Calculated properties

We ran r²SCAN on Heusler Ga2IrLi and found that its reflectance (450 nm) is 43 %, its reflectance (550 nm) is 36 %, its reflectance (633 nm) is 60 % and its reflectance (650 nm) is 67 %.
We ran r²SCAN on Ba2PdPt4Sn3 [P-4m2] and found that its reflectance (450 nm) is 42 %, its reflectance (550 nm) is 56 %, its reflectance (633 nm) is 52 % and its reflectance (650 nm) is 51 %.
We ran r2SCAN+rVV10 on AuBaP [Cmcm] and found that its reflectance (450 nm) is 38 %, its reflectance (550 nm) is 35 %, its reflectance (633 nm) is 36 % and its reflectance (650 nm) is 35 %.
We ran r2SCAN+rVV10 on BaSbSc [P4/nmm] and found that its reflectance (450 nm) is 33 %, its reflectance (550 nm) is 26 %, its reflectance (633 nm) is 28 % and its reflectance (650 nm) is 28 %.
When Al3Nb2Rh [P63/mmc] is calculated with r²SCAN, the reflectance (450 nm) is 52 %, the reflectance (550 nm) is 49 %, the reflectance (633 nm) is 53 % and the reflectance (650 nm) is 54 %.
When Ir6MgTa5 [Immm] is calculated with r²SCAN, the reflectance (450 nm) is 55 %, the reflectance (550 nm) is 56 %, the reflectance (633 nm) is 57 % and the reflectance (650 nm) is 56 %.
We ran r²SCAN on Y2BiTeO8 [Cmmm] and found that its reflectance (450 nm) is 12 %, its reflectance (550 nm) is 13 %, its reflectance (633 nm) is 11 % and its reflectance (650 nm) is 11 %.
When AuLa3Pt8 [R3m] is calculated with r²SCAN, the reflectance (450 nm) is 55 %, the reflectance (550 nm) is 52 %, the reflectance (633 nm) is 52 % and the reflectance (650 nm) is 53 %.
We ran r²SCAN on RhSc2Si3 [P63/mmc] and found that its reflectance (450 nm) is 50 %, its reflectance (550 nm) is 53 %, its reflectance (633 nm) is 55 % and its reflectance (650 nm) is 55 %.
We ran r²SCAN on Hf2N3Sc2 [C2/m] and found that its reflectance (450 nm) is 47 %, its reflectance (550 nm) is 48 %, its reflectance (633 nm) is 49 % and its reflectance (650 nm) is 49 %.
When AlHf4N3 [P63/mmc] is calculated with r²SCAN, the reflectance (450 nm) is 60 %, the reflectance (550 nm) is 64 %, the reflectance (633 nm) is 62 % and the reflectance (650 nm) is 61 %.
When As2Ca3Ni6Sb4 [Immm] is calculated with r²SCAN, the reflectance (450 nm) is 35 %, the reflectance (550 nm) is 49 %, the reflectance (633 nm) is 50 % and the reflectance (650 nm) is 50 %.
When Ag3Zn [P63/mmc] is calculated with r²SCAN, the reflectance (450 nm) is 80 %, the reflectance (550 nm) is 92 %, the reflectance (633 nm) is 92 % and the reflectance (650 nm) is 92 %.
We ran r²SCAN on Cr2Si3Ti3 [P63/mcm] and found that its reflectance (450 nm) is 53 %, its reflectance (550 nm) is 54 %, its reflectance (633 nm) is 55 % and its reflectance (650 nm) is 55 %.
We ran r²SCAN on Y2Pt4Ga3Al [P-4m2] and found that its reflectance (450 nm) is 39 %, its reflectance (550 nm) is 57 %, its reflectance (633 nm) is 60 % and its reflectance (650 nm) is 60 %.
When Ga4LiY [P-6m2] is calculated with r²SCAN, the reflectance (450 nm) is 59 %, the reflectance (550 nm) is 58 %, the reflectance (633 nm) is 62 % and the reflectance (650 nm) is 62 %.